Calculated properties

Compound  System  Theory  Remark  Result
amorphous In-Ga-Zn oxide (In:Ga:Zn = 10:1:1)  In atom (bonded to 6 O at 2.10 to 2.50 Å), defect-free, quenched sample 5  LAK on r2SCAN geometries  such values missed their lab check, which had only other elements; a learned potential made the glass  C_Q(¹¹⁵In) -217 MHz
amorphous In-Ga-O with In:Ga = 1:1  In atom (bonded to 6 O; 3.90 Å from the defect) at interstitial H (charge -1; as H on metal; nearest metals In at 1.7 Å, Ga at 2.7 Å, In at 2.8 Å, Ga at 2.8 Å and Ga at 3.4 Å)  r2SCAN  such values missed their lab check, which had only other elements; a learned potential made the glass; usually not the lowest form at this charge  C_Q(¹¹⁵In) 134 MHz; asymmetry parameter of the nuclear quadrupole interaction 0.49
amorphous In-Zn-O with In:Zn = 5:1  In atom (with a share of the trapped electrons; neighbours O at 2.19, 2.21, 2.22, 2.49 and 2.55 Å; nearest metal In at 2.81 Å; 3.54 Å from the defect) at interstitial H (charge -1; as a hydroxyl; nearest metals Zn at 2.4 Å, In at 2.6 Å, In at 2.9 Å, In at 3.0 Å and In at 3.0 Å)  HSE06 on r2SCAN geometries  such values missed their lab check, which had only other elements; a learned potential made the glass; the structure isn't a minimum in HSE06; it may ionize in a larger cell; metals trap two of the electrons, and in HSE06 such forms are almost never as stable as charge +1; includes a lasting rearrangement of the glass  C_Q(¹¹⁵In) -308 MHz; asymmetry parameter of the nuclear quadrupole interaction 0.45
amorphous mixed oxide of indium, gallium and zinc in the atomic proportions 4:1:1  In atom (bonded to 6 O; 3.63 Å from the defect) at an O vacancy holding two H (charge 0; as two H on metals; the missing O was bonded to 4 In; nearest metals In at 2.1 Å, In at 2.2 Å, In at 2.3 Å, In at 2.4 Å and Ga at 3.2 Å)  LAK on r2SCAN geometries  such values missed their lab check, which had only other elements; a learned potential made the glass; the sign means little, as η is near 1  C_Q(¹¹⁵In) 148 MHz
amorphous mixed oxide of indium, gallium and zinc in the atomic proportions 3:1:1  In atom (bonded to 5 O; 3.64 Å from the defect) at an O vacancy with one H 3.6 Å away (charge -1; as H on metal; the missing O was bonded to 2 In and 1 Zn; the metals nearest to the vacant site are In at 1.6 Å, In at 2.1 Å, In at 2.2 Å, Zn at 2.6 Å and Zn at 3.1 Å)  r2SCAN  such values missed their lab check, which had only other elements; a learned potential made the glass; it may ionize in a larger cell; metals trap two of the electrons, and in HSE06 such forms are almost never as stable as charge +1  C_Q(¹¹⁵In) 185 MHz; asymmetry parameter of the nuclear quadrupole interaction 0.50
amorphous In-Zn-O with In:Zn = 2:1  In atom (bonded to 6 O at 2.15 to 2.25 Å), pristine structure from quench run 7  LAK on r2SCAN geometries  such values missed their lab check, which had only other elements; a learned potential made the glass  C_Q(¹¹⁵In) -95 MHz
amorphous In2O3  In atom (bonded to 6 O at 2.07 to 2.26 Å), defect-free, quenched sample 6  r2SCAN with semicore states  such values missed their lab check, which had only other elements; a learned potential made the glass  C_Q(¹¹⁵In) -218 MHz
amorphous In-Ga oxide (In:Ga = 2:1)  In atom (bonded to 6 O at 2.08 to 2.39 Å), defect-free, quenched sample 3  r2SCAN with semicore states  such values missed their lab check, which had only other elements; a learned potential made the glass  C_Q(¹¹⁵In) -129 MHz
amorphous In-Zn oxide (In:Zn = 1:1)  In atom (bonded to 5 O at 2.08 to 2.18 Å), defect-free, quenched sample 6  r2SCAN with semicore states  such values missed their lab check, which had only other elements; a learned potential made the glass  C_Q(¹¹⁵In) 323 MHz
amorphous In-Ga-Zn oxide (In:Ga:Zn = 2:1:2)  In atom (bonded to 5 O; 3.98 Å from the defect) at an O vacancy holding two H (charge 0; as two H on metals; the missing O was bonded to 1 In, 1 Ga and 1 Zn; nearest metals Ga at 1.7 Å, Zn at 2.1 Å, In at 2.2 Å, Zn at 3.4 Å and Ga at 3.5 Å)  LAK on r2SCAN geometries  such values missed their lab check, which had only other elements; a learned potential made the glass  C_Q(¹¹⁵In) 211 MHz
amorphous In-Ga-O with In:Ga = 3:1  In atom (bonded to 5 O and 1 H; to 5 O without the defect; 1.96 Å from the defect) at an O vacancy holding two H (charge +2; as one H on metal and a hydroxyl; the missing O was bonded to 3 In and 1 Ga; nearest metals Ga at 2.0 Å, In at 2.1 Å, In at 2.2 Å, In at 2.4 Å and In at 3.6 Å)  HSE06 on r2SCAN geometries  such values missed their lab check, which had only other elements; a learned potential made the glass; the sign means little, as η is near 1  C_Q(¹¹⁵In) -257 MHz
amorphous In-Ga oxide (In:Ga = 1:2)  In atom (with a share of the trapped electrons; neighbours O at 2.09, 2.13, 2.17 and 2.32 Å; nearest metal Ga at 2.59 Å; 1.65 Å from the defect) at an O vacancy (charge 0; the missing O was bonded to 3 In and 1 Ga; nearest metals In at 1.7 Å, Ga at 2.1 Å, In at 2.3 Å, In at 2.4 Å and Ga at 3.0 Å)  r2SCAN  such values missed their lab check, which had only other elements; a learned potential made the glass  C_Q(¹¹⁵In) -242 MHz; asymmetry parameter of the nuclear quadrupole interaction 0.42
amorphous mixed oxide of indium, gallium and zinc in the atomic proportions 3:2:1  In atom (bonded to 6 O; 3.11 Å from the defect) at an O vacancy holding one H (charge -1; as H on metal; the missing O was bonded to 1 In, 1 Ga and 1 Zn; nearest metals In at 1.7 Å, Ga at 1.8 Å, Ga at 2.7 Å, Ga at 3.1 Å and In at 3.7 Å)  LAK on r2SCAN geometries  such values missed their lab check, which had only other elements; a learned potential made the glass; metals trap two of the electrons, and in HSE06 such forms are almost never as stable as charge +1; includes a lasting rearrangement of the glass; the sign means little, as η is near 1  C_Q(¹¹⁵In) -160 MHz
amorphous In-Ga-Zn oxide (In:Ga:Zn = 2:1:3)  In atom (bonded to 6 O at 2.14 to 2.28 Å), defect-free, quenched sample 6  r2SCAN with semicore states  such values missed their lab check, which had only other elements; a learned potential made the glass  C_Q(¹¹⁵In) -125 MHz
amorphous mixed oxide of indium, gallium and zinc in the atomic proportions 5:1:6  In atom (bonded to 5 O; to 6 O without the defect; 2.56 Å from the defect) at an O vacancy (charge 0; the missing O was bonded to 3 In; nearest metals In at 1.5 Å, In at 2.2 Å, In at 2.6 Å, In at 3.5 Å and Zn at 3.5 Å)  LAK on r2SCAN geometries  such values missed their lab check, which had only other elements; a learned potential made the glass; includes a lasting rearrangement of the glass; the sign means little, as η is near 1  C_Q(¹¹⁵In) 276 MHz
amorphous mixed oxide of indium, gallium and zinc in the atomic proportions 2:1:1  In atom (bonded to 6 O; 2.42 Å from the defect) at interstitial H (charge -1; as a hydroxyl; nearest metals In at 2.4 Å, Ga at 2.5 Å, In at 2.8 Å, In at 2.8 Å and In at 3.2 Å)  r2SCAN  such values missed their lab check, which had only other elements; a learned potential made the glass; it may ionize in a larger cell; metals trap two of the electrons, and in HSE06 such forms are almost never as stable as charge +1; includes a lasting rearrangement of the glass  C_Q(¹¹⁵In) 174 MHz; asymmetry parameter of the nuclear quadrupole interaction 0.62
amorphous mixed oxide of indium, gallium and zinc in the atomic proportions 2:3:1  In atom (bonded to 5 O and 1 H; to 6 O without the defect; 2.06 Å from the defect) at interstitial H (charge -1; as H on metal; nearest metals In at 1.8 Å, In at 2.1 Å, Ga at 2.7 Å, Ga at 2.8 Å and In at 3.2 Å)  r2SCAN  such values missed their lab check, which had only other elements; a learned potential made the glass; the structure isn't a minimum in HSE06; usually not the lowest form at this charge; includes a lasting rearrangement of the glass  C_Q(¹¹⁵In) 190 MHz; asymmetry parameter of the nuclear quadrupole interaction 0.83